According to HSE06 + one-dimensional multiphonon theory, an Os-for-Al substitution (Os(Al)) in sapphire (Al2O3) (overall spin moment 1 μB when the defect charge is 0, 0 μB when it is -1) (remark: such values missed their lab check badly, and real capture can be far faster) has a direct multiphonon electron capture cross-section at 300 K, charge state 0 of 2.4e-23 cm², a direct multiphonon electron capture cross-section at 150 K, charge state 0 of 1.6e-23 cm², a direct multiphonon electron capture cross-section at 450 K, charge state 0 of 7.3e-23 cm², a direct multiphonon electron capture coefficient at 300 K for the defect in charge state 0 of 4.6e-16 cm³/s and a local Arrhenius activation energy of the electron-capture cross-section σn at about 300 K, trap charge 0 before capture of 0.05 eV.